Compound & Symmetry & Case & Theory & Surface formation energy [J/m^2] \\
\hline
Pd$_{5}$Ag$_{3}$Au$_{4}$ & P-4m2 & (113) surface plane & r²SCAN & 1.19 \\